Simulation summary

At the HSE06 on r²SCAN geometries level, the 24 Ga atoms in a-InGaZnO4 obtained at a quenching rate of 270 K ps⁻¹ (defect-free, quenched sample 7) (remark: such values missed their lab check; a learned potential made the glass) shows an avg. ⁷¹Ga QCC magnitude (C_Q, all sites) of 17.9 MHz, a mean absolute ⁷¹Ga C_Q of the 18 GaO4 sites of 18.9 MHz and a mean absolute ⁷¹Ga C_Q of the 6 GaO5 sites of 14.9 MHz.